- Mo3RbS3 [P63/m, hexagonal]: GGA-PBE formation energy per atom -0.8 eV atom⁻¹